DFT results

Formula  Space group  Functional  Lattice constant a [Å]  Lattice constant c [Å]  Density [g/cm³]  Mean distance to the nearest neighbour [Å]  Shortest distance from P to its first shell of neighbours [Å]  Longest distance from P to its first shell of neighbours [Å]
Ni12AlP3  P4/mmm  DFT (r2SCAN)  3.473  13.89  8.171  2.406  2.362  2.511